Computed values

r2SCAN, with independent particles gives CrMn4Cu2Al5Si6 [P4mm] an imaginary part of the film's refractive index at 365 nm of 2.40 and an optical constant n of the film at a wavelength of 365 nm of 3.93. HSE06 predicts that Ag3CuSi2Te6 [P1] has a calculated electronic band gap of 0.93 eV.